With ωB97X-D3(BJ), we obtain for gaseous SnMeI3⁺ (doublet, cation of: triiodo(methyl)tin) a lowest Hirshfeld spin population on one I atom of 0.00 and a highest Hirshfeld spin population on one I atom of 0.50.
Calculations on gaseous GeBrI3⁺ (doublet, rearranged, cation of: bromotriiodogermane) with ωB97X-D3(BJ) yield a lowest Hirshfeld spin population on one I atom of -0.01 and a highest Hirshfeld spin population on one I atom of 0.50.
With ωB97X-D3(BJ), we obtain for gaseous CCl2I2⁻ (doublet, anion of: dichlorodiiodomethane) a lowest Hirshfeld spin population on one I atom of 0.08 and a highest Hirshfeld spin population on one I atom of 0.41.
With ωB97X-D3(BJ), we obtain for gaseous [(CuI)2]⁻ (doublet, rearranged, anion of: copper monoiodide dimer) a lowest Hirshfeld spin population on one I atom of 0.02 and a highest Hirshfeld spin population on one I atom of 0.11.
With ωB97X-D3(BJ), we obtain for gaseous SnBrI3⁺ (doublet, cation of: bromotriiodotin) a lowest Hirshfeld spin population on one I atom of -0.01 and a highest Hirshfeld spin population on one I atom of 0.50.
With ωB97X-D3(BJ), we obtain for gaseous SiFI3⁻ (doublet, anion of: fluorotriiodosilane) a lowest Hirshfeld spin population on one I atom of 0.12 and a highest Hirshfeld spin population on one I atom of 0.26.
With ωB97X-D3(BJ), we obtain for gaseous CH2I2⁻ (doublet, in loosely held pieces, anion of: diiodomethane) a lowest Hirshfeld spin population on one I atom of 0.00 and a highest Hirshfeld spin population on one I atom of 0.16.
Calculations on gaseous SnBrI3⁻ (doublet, anion of: bromotriiodotin) with ωB97X-D3(BJ) yield a lowest Hirshfeld spin population on one I atom of 0.21 and a highest Hirshfeld spin population on one I atom of 0.25.